Computed values

crystal & space group & functional & remark & result \\
\hline
Hg2NBr & #194 & r2SCAN+rVV10 & - & shear modulus of elasticity 12 GPa; Young's modulus (Y) 34 GPa \\
stannite SnCoCu2Se4 & - & DFT-PBE & - & E_form -0.24 eV/atom \\
InNiF6 & #5 & r2SCAN+U & - & total magnetic moment per atom 0.00 Bohr magnetons per atom \\
Li3YI6 & C2/m & HSE06+D3 & - & computed smallest direct band-gap energy E_g,dir 3.89 eV; calculated density 4.73 g cm⁻³; E_compound − E_competing phases 7 meV atom⁻¹ \\
NaNb3O6 & P6322 & DFT-r2SCAN & - & max. atomic moment 0.22 μB; net magnetization 0.00 T; E(lowest non-FM order) − E(FM) -48 meV per magnetic atom \\
Ba3Pt3F16 & P-1 & DFT-HSE06 & - & computed smallest direct band-gap energy E_g,dir 3.13 eV \\
InAgTe2 & #123 & DFT-r2SCAN & - & total magnetic moment per atom 0.00 Bohr magnetons per atom \\
Eu3BN2Br3 & R-3m & DFT-r2SCAN & - & mean atomic volume 26.8 A^3/atom \\
VTiCl4 & #10 & r2SCAN+U+rVV10 & - & mean atomic volume 21.6 A^3/atom \\
RuLaBa2O6 & #1 & DFT-r2SCAN & - & E_form -2.58 eV/atom \\
Cs2AgVTe4 & Fddd & DFT-PBE & - & total magnetic moment per atom 0.00 Bohr magnetons per atom \\
OsInO4 & #109 & DFT-r2SCAN & - & calculated density 8.63 g cm⁻³; E_compound − E_competing phases 28 meV atom⁻¹; cohesive energy (E_coh) 5.02 eV/atom \\
ordered Cs0.5Li0.5Pb & #227 & DFT-r2SCAN & - & E_form -0.35 eV/atom \\
TlZnGaO4 & R3m & DFT-r2SCAN & the crystal is unstable & energy required to liberate one O2 molecule 0.95 eV per molecule \\
Ti3Co3BP2 & P-62m & DFT-r2SCAN & - & shear modulus of elasticity 132 GPa; Young's modulus (Y) 328 GPa \\
Ca2BaP2 & #164 & derived from diffusion Monte Carlo on cohesion (with LDA's fixed nodes, against r2SCAN) & - & reduction in cohesive energy by diffusion Monte Carlo 0.11 eV/atom \\